Simulation summary

- ordered ZnS0.25Te0.75 (P3m1, No. 156): GAM electron band mass 0.11 m₀
- boron trisulfide (P3121, No. 152): LDA electron band mass 1.34 m₀